Simulation summary

formula  symmetry  method  result
Ba2Ga2As2P  #12  r2SCAN+rVV10  CIE L* 67; a* value 5; b* value -2; C* (CIELAB color) 5
CsKAs2P  #69  r2SCAN+rVV10  calculated min. direct gap 0.77 eV
Ta4NiGe  #97  r2SCAN  per-atom electron population of the occupied Ge(4p) states 3.1; mean energy of the filled germanium 4p states measured from the Fermi level -4.18 eV
InCrS3  #11  r2SCAN+rVV10  magnitude of e²qQ/h at the Cr site 2.46 MHz; maximum chromium nuclear quadrupole resonance (NQR) frequency 1.40 MHz
Ba3PuZr2O9  #164  r2SCAN+U  calculated min. direct gap 2.07 eV; calculated band gap in the presence of spin-orbit coupling 2.07 eV
Fe3Si  Immm  r2SCAN  imaginary part of the interband dielectric function at 0.5 eV 52; imaginary part of the interband dielectric function at 0.75 eV 33; imaginary part of the interband dielectric function at 1 eV 28; imaginary part of the interband dielectric function at 1.25 eV 24; imaginary part of the interband dielectric function at 1.5 eV 22; imaginary part of the interband dielectric function at 2 eV 19
BaCu2Si2O7  #62  r2SCAN shifted to the HSE06 gap  refractive index along the a axis at 589 nm 1.73; n (E ∥ b, λ = 589 nm) 1.78; c-axis refractive index at 589 nm 1.87
Rb2CdBr3Cl  Immm  r2SCAN+rVV10 shifted to the HSE06 gap  refractive index along the a axis at 589 nm 1.75; n (E ∥ b, λ = 589 nm) 1.79; c-axis refractive index at 589 nm 1.79
GdCu4Al8  I4/mmm  r2SCAN  per-atom electron population of the occupied Al(3p) states 2.3; mean energy of the filled aluminum 3p states measured from the Fermi level -4.42 eV
Y8P3NTe4  #166  r2SCAN  plasma energy 2.94 eV; square root of the mean-square Fermi velocity 4.96 ×10⁵ m/s; ρλ 29.8 ×10⁻¹⁶ Ω m²; minimum plasma frequency 1.77 eV; highest plasma frequency ωp in any direction 3.38 eV; best-axis ρλ 22.9 ×10⁻¹⁶ Ω m²
Ti2N (dititanium nitride)  #162  r2SCAN  elastic modulus c11 375 GPa; elastic modulus c12 139 GPa; elastic modulus c13 124 GPa; elastic modulus c33 385 GPa; elastic modulus c44 80.7 GPa; elastic modulus c15 1.4 GPa
Ca2MgSn8  #123  r2SCAN  imaginary part of the interband dielectric function at 3 eV 6.7; imaginary part of the interband dielectric function at 5 eV 5.0
FeRuRhGe  #216  r2SCAN  atomic volume 13.4 Å³ per atom
MgGaF6  #225  r2SCAN  d ln μ/d ln V of the magnetic moment μ 0.03; bulk modulus (K) 80.7 GPa
Sr2Mg4Zn3Al  #115  r2SCAN  magnitude of e²qQ/h at the Al site 6.31 MHz; maximum aluminum nuclear quadrupole resonance (NQR) frequency 1.89 MHz
ordered BaAg2In1.5Ga0.5  #115  r2SCAN  atomic volume 26.2 Å³ per atom
Ta2Ru5GaB2  #127  r2SCAN  DOS at the Fermi level 0.35 per eV per atom
LiInNpCl6  #163  r2SCAN+rVV10  formation energy from the elements -1.92 eV atom⁻¹
Zr3Co2Sn3  Cmcm  r2SCAN  Bader partial charge averaged over Zr sites 1.40 e; Bader partial charge averaged over Co sites -0.88 e; Bader partial charge averaged over Sn sites -0.81 e
CaPd4In2Ga  #166  r2SCAN  EFG Vzz (Ca) -1.24 ×10²¹ V/m²; ηQ(Ca) 0.00; magnitude of e²qQ/h at the Ca site 1.23 MHz; maximum calcium nuclear quadrupole resonance (NQR) frequency 0.263 MHz; EFG Vzz (In) 10.3 ×10²¹ V/m²; ηQ(In) 0.00
NiRh6Ir5  Cmmm  r2SCAN  first-neighbor distance r(Ir–Ir) 2.66 Å; minimum Ni–Rh interatomic distance 2.66 Å; first-neighbor distance r(Rh–Rh) 2.67 Å; minimum Rh–Ir interatomic distance 2.68 Å
Ba2PdAuSb2  #187  r2SCAN+rVV10  orbital-resolved DOS at EF for Ba 5d (eV⁻¹ per Ba atom) 0.12; orbital-resolved DOS at EF for Pd 4d (eV⁻¹ per Pd atom) 0.23; orbital-resolved DOS at EF for Au 5d (eV⁻¹ per Au atom) 0.064; orbital-resolved DOS at EF for Sb 5s (eV⁻¹ per Sb atom) 0.013; orbital-resolved DOS at EF for Sb 5p (eV⁻¹ per Sb atom) 0.32
ordered Cs0.5Rb0.5RuO4  #12  r2SCAN shifted to the HSE06 gap  static index of refraction (electronic only) 2.06; high-frequency dielectric constant 4.26; RI at 589 nm 1.68; birefringence in the long-wavelength limit 0.146; birefringence (λ = 589 nm) 0.319; photon energy hν at the 1 per micron onset of direct absorption 1.57 eV
Zr2NiN  #63  r2SCAN  abs. cross section per particle volume (small sphere in water, 400–700 nm) 18 μm²/μm³; abs. cross section per particle volume (small sphere in water, 700–1350 nm) 5.5 μm²/μm³